First-principles data

Within DFT-LDA, ordered ZnTe0.25Se0.75 (space group R-3m) (remark: doubtful: it includes the strain energy of another functional's geometry) is found to have an energy of mixing from ZnTe and ZnSe in the R-3m structure of 5.724 meV/atom.